According to HSE06, the (001) surface of RbSbO2 (C2/c) (7.0 Å film) has an ionization potential of 4.9 eV. According to r²SCAN+rVV10, a 2D form of CoSe (R-3m, no. 166) (2L) has a cleavage energy of 0.4 J/m². According to r2SCAN, ordered Ta0.5Nb0.5Co(010) surface (P21/m, no. 11) (film thickness 5.9 Å) has a density of states within about 0.2 eV of the Fermi level of 1.034 states/eV per atom. According to r2SCAN, Ni3Pt2Co(10-10) surface (P-3m1, no. 164) (film thickness 9.1 Å) has a net moment of 0.9 μB per atom. According to PBEsol, AlInGa10P8As4 (Cm) has a mean distance from In to its 4 nearest neighbours of 2.503 Å and a mean distance from Al to its 4 nearest neighbours of 2.364 Å. According to PET-MAD-S 1.6 (machine-learned potential), KMg2Cd2As3 (R-3m) has a bulk modulus of 40 GPa. At the r2SCAN level, the (100) surface of orthorhombic CaVO3 (Pnma) (8.0 Å film) shows a surface energy of 1.0 J/m². At the SevenNet-0 (machine-learned potential) level, ordered Ga0.5Al0.5Sb0.5P0.5 (Pm, no. 6) shows a longitudinal speed of sound in a polycrystal of 4.619 km/s, a transverse speed of sound in a polycrystal of 2.285 km/s and an elastic Debye temperature of 261.9 K. According to r²SCAN+SOC, a carbon-on-nitrogen substitution (C_N) (next to 4 Ti and 2 Zr) in Ti3Zr2HfN6 (P2/m, no. 10) (1/12 substitution) has a density of states within about 0.4 eV of the Fermi level of 0.390 states/eV per atom. At the PBEsol level, a neutral Ca-on-Y antisite in SrCa2YSe4 (P2/m) (32-atom cell, from the pure elements) shows a defect formation energy of -0.5 eV. At the r2SCAN level, Mg4Au3In (R-3m) shows a density of states within about 0.4 eV of the Fermi level of 0.273 states/eV per atom. At the r2SCAN level, a neutral magnesium vacancy (V_Mg) (site 1 of 2) in ZnMg5O6 (R32, no. 155) (48-atom host supercell) shows a mean outward shift of the defect site's first shell of neighbours of 0.187 Å and a largest shift of a host atom of 0.211 Å. At the PBEsol level, TlK2Cl3(001) surface (Immm, no. 71) (film thickness 13.3 Å) shows an ionization potential of 4.9 eV. At the HSE06 level, NiHfSi2(100) surface (P4/nmm, no. 129) (film thickness 3.7 Å) shows a computed band gap of 0.0 eV. According to PET-OMAD-S (machine-learned potential), AgMgBa (I4/mmm, no. 139) (remark: without LO-TO splitting) has a top optical phonon of 214 cm⁻¹. According to PET-OMat-S (machine-learned potential), a mercury-on-aluminum substitution (Hg_Al) in AlAgTe2 (I-42d, no. 122) (1/8 substitution) has a substitution energy of 1.1 eV. At the MACE-MPA-0 (machine-learned potential) level, Sn3Ba (I4/mmm, no. 139) shows a bulk modulus of 35 GPa. According to PET-OMat-S (machine-learned potential), a neutral barium vacancy (V_Ba) in AuBa2 (I4/mmm, no. 139) (supercell size: 27 atoms, chemical potential limit: Ba-rich) has a defect formation energy of 0.7 eV. According to r2SCAN, a magnesium-on-niobium substitution (Mg_Nb) in A15 Nb3Ge (Mg doping level: 8.33%) has a density of states within about 0.4 eV of the Fermi level of 0.775 states/eV per atom. According to HISS, In3Ga4AsSb6 (Cm) has a computed gap between filled and empty levels of 0.000 eV. According to PBEsol, a palladium-on-niobium substitution (Pd_Nb) in L12 Rh3Nb (Pd doping level: 12.5%) has a density of states within about 0.4 eV of the Fermi level of 0.824 states/eV per atom. According to r²SCAN+D3(BJ)-ATM, Hg substituting for Al (12-fold site) in Au7Al5 (C2/m) (1 in 15) has a substitution energy of 1.2 eV. According to r2SCAN, Pd3PtGe2 (C2/c) has a density of states within about 0.4 eV of the Fermi level of 0.190 states/eV per atom. At the r²SCAN+D4 level, a copper-on-gallium substitution (Cu_Ga) in chalcopyrite GaAgSe2 (1/8 substitution) (remark: doubtful: it includes the strain energy of another functional's geometry) shows a substitution energy of 2.2 eV. At the r²SCAN+rVV10 level, GaBiO3(010) surface (Pmc21, no. 26) (film thickness 5.9 Å) shows an electron affinity of 3.4 eV. According to HSE06, InK3Br4(100) surface (I4/mmm, no. 139) (film thickness 13.1 Å) has a surface energy of 0.1 J/m². At the HSEsol level, a (010)-oriented film of NiCdF4 (t_film ≈ 10 Å, surface ∥ parent {110}_tet) shows an electron affinity of 4.7 eV. According to r2SCAN, Ni2PtGe4 (R-3m, no. 166) has a volume of 15 Å³ per atom. At the HSE06 level, C substituting for N in Co3N (P6322) (1 in 6) (remark: doubtful: the cell isn't fully relaxed) shows a substitution energy of -0.2 eV. At the r2SCAN level, ordered Sr0.25Ca0.75Zn2 (Cm, no. 8) shows a lattice constant a of 9.656 Å, a lattice constant b of 5.575 Å and a lattice constant c of 9.589 Å. According to HSE06, a neutral Pt vacancy in a sheet of AcPtI (24-atom cell) has an ionization potential of 4.4 eV. At the r2SCAN level, NbTaHf (I4mm, no. 107) shows an energy of formation of 0.1 eV per atom.